First-principles data

Within PBEsol, Re3Pt12Cu (P4/mmm) is found to have an atomic volume of 14.7 Å³/atom.
Ba3Mn2O3S4 (P63) was studied in r2SCAN, where its D(E) averaged from about 0.4 eV below to about 0.4 eV above EF equals 0.181 states/eV per atom, its degree of spin polarisation around EF equals 99.23 % and its maximum local spin moment equals 3.824 μB.
Within HSE06, PbGeAs2 (I-42d, tetragonal) is found to have a theoretical bandgap energy of 0.22 eV.
Within PET-OMat-S+D3(BJ) (machine-learned potential), Sn4SiS4Se6 (P3m1) is found to have a compression modulus of 40 GPa.